DFT results

Ge(100)-2×1:H, with a single H on every dimer atom, reaction Ge-H* + PH2(tBu) → Ge-PH(tBu)* + H2 (PH2(tBu) = (tert-butyl)phosphine), slab cell with a surface area of 1.28 nm²; r2SCAN+rVV10; length of the new P-Ge bond in the product: 2.33 Å